formula; space group; case; theory; result
Sn₃YTe₄; Pm-3m; -; r²SCAN; "smallest principal value of ħω_p 3.99 eV; flat-surface absorptance averaged over the solar spectrum 41 %; −ε′/ε″ (532 nm) 0.75; reflectivity at 532 nm 70 %; T_vis (daylight, 10 nm thick film) 15 %"
Co₂CuS₄; Fd-3m; -; r²SCAN; "smallest principal value of ħω_p 2.53 eV; flat-surface absorptance averaged over the solar spectrum 57 %; T_vis (daylight, 200 nm thick film) 0.0 %; intermediate-to-maximum principal plasma frequency ratio 1"
Al₂Sc; P6₃/mmc; wavelength: 231, thickness: 10; r²SCAN; "smallest principal value of ħω_p 3.96 eV; reflectivity at 231 nm 61 %; −ε′/ε″ (231 nm) 0.75; L* colour parameter 81; redness (a*) 0.00; b* 3"
Ba2AlGeF2; P63/mmc; -; r2SCAN+rVV10; "smallest principal value of ħω_p 0.50 eV; flat-surface absorptance averaged over the solar spectrum 70 %; −ε′/ε″ (633 nm) 0.00; reflectivity at 633 nm 27 %"